DFT results

crystal, case, theory, remark, result
a shorted capacitor of tetragonal (P4mm) PbTiO3 (001) between Pt(001) electrodes, "17 cation planes thick, ending in PbO, fcc Pt strained to fit the film, abrupt single-domain model, with La in place of all the outermost cations at its top interface, polarized toward the top interface, at the interface that the polarization points away from", r2SCAN+rVV10, not checked against measurements, areal density of O(film)–Pt(electrode) contacts 6.6 per nm²; shortest O(film)–Pt(electrode) distance 2.05 Å; average O(film)–Pt(electrode) bond length 2.05 Å; areal density of Pb(film)–Pt(electrode) contacts 6.6 per nm²; shortest Pb(film)–Pt(electrode) distance 2.72 Å; average Pb(film)–Pt(electrode) bond length 2.72 Å
tetragonal (P4mm) BaTiO3(001) sandwiched between short-circuited Pt(001) electrodes, "9 cation planes thick, ending in TiO2, fcc Pt strained to fit the film, abrupt single-domain model, polarity named as it started, at the interface that the polarization points away from", r2SCAN+rVV10, not checked against measurements; the film lost most of its polarization as it relaxed, areal density of O(film)–Pt(electrode) contacts 12.7 per nm²; shortest O(film)–Pt(electrode) distance 2.12 Å; average O(film)–Pt(electrode) bond length 2.12 Å; areal density of Ti(film)–Pt(electrode) contacts 25.4 per nm²; shortest Ti(film)–Pt(electrode) distance 2.87 Å; average Ti(film)–Pt(electrode) bond length 2.87 Å